| Crystal | Space group | System | Theory | Remark | Result |
|---|---|---|---|---|---|
| Y2HfO5 | Pnma, #62 | at a temperature of 300 K | r²SCAN | - | lattice thermal conductivity (kL) 6.0 W/(m K); lattice thermal conductivity without isotope scattering 6.0 W/(m K); phonon thermal conductivity κph in grains of size 100 nm 3.8 W/(m K); thermal diffusivity due to phonons 2.6 mm²/s; isochoric volumetric heat capacity 2.31 MJ/(m³ K); anharmonic linewidth/frequency (heat-capacity-weighted, %) 2.4 |
| MnIn2Se2S2 | C2 | at 600 K | r2SCAN+rVV10 | - | lattice thermal conductivity (kL) 2.2 W/(m K); lattice thermal conductivity without isotope scattering 2.2 W/(m K); phonon thermal conductivity κph in grains of size 100 nm 1.5 W/(m K); thermal diffusivity due to phonons 1.4 mm²/s; isochoric volumetric heat capacity 1.56 MJ/(m³ K); anharmonic linewidth/frequency (heat-capacity-weighted, %) 3.4 |
| SbAsP2 | Cm, #8 | at a temperature of 600 K | r2SCAN+rVV10 | - | lattice thermal conductivity (κl) along [100] 1.3 W/(m K); κL,b 10 W/(m K); κL along c 2.4 W/(m K) |
| NaNiH3 | Pm-3m, #221 | at a temperature of 300 K | r²SCAN | - | lattice thermal conductivity (kL) 37 W/(m K); lattice thermal conductivity without isotope scattering 46 W/(m K); phonon thermal conductivity κph in grains of size 100 nm 24 W/(m K); thermal diffusivity due to phonons 14 mm²/s; isochoric volumetric heat capacity 2.65 MJ/(m³ K); anharmonic linewidth/frequency (heat-capacity-weighted, %) 1.1 |
| Sc4BCl6 | Pbam, #55 | at a temperature of 300 K | r²SCAN | metallic, and in good metals electrons carry most of the heat; the lattice part leaves out scattering by electrons, so may be too high | lattice thermal conductivity (κl) along [100] 2.1 W/(m K); κL,b 2.2 W/(m K); κL along c 9.6 W/(m K) |
| half-Heusler TmPtSb | - | at a temperature of 300 K | r²SCAN | - | lattice thermal conductivity (kL) 7.2 W/(m K); lattice thermal conductivity without isotope scattering 7.3 W/(m K); phonon thermal conductivity κph in grains of size 100 nm 4.8 W/(m K); thermal diffusivity due to phonons 4.1 mm²/s; isochoric volumetric heat capacity 1.75 MJ/(m³ K); anharmonic linewidth/frequency (heat-capacity-weighted, %) 0.74 |
| Zr2RuPdSb2 | I-42d | at 300 K | r²SCAN | - | lattice thermal conductivity (kL) 13 W/(m K); lattice thermal conductivity without isotope scattering 14 W/(m K); phonon thermal conductivity κph in grains of size 100 nm 7.8 W/(m K); thermal diffusivity due to phonons 7.0 mm²/s; isochoric volumetric heat capacity 1.86 MJ/(m³ K); anharmonic linewidth/frequency (heat-capacity-weighted, %) 0.36 |
| MgP2 | Cmce, #64 | at a temperature of 600 K | r²SCAN | - | lattice thermal conductivity (κl) along [100] 2.1 W/(m K); κL,b 1.5 W/(m K); κL along c 1.9 W/(m K) |